Computed values

When monoclinic Pd2Ni2SiGe3 (Pm) (2/2 SL) is calculated with r²SCAN, the theoretical electronic band gap is 0.00 eV.
When a 2D form of InYCl2 (two monolayers stacked with a 180° twist, chlorine above yttrium) is calculated with LDA, the density of states N(E) averaged over approximately EF ± 0.2 eV is 0.984 states/eV per atom and the bilayer E_bind per unit area is 0.203 J/m².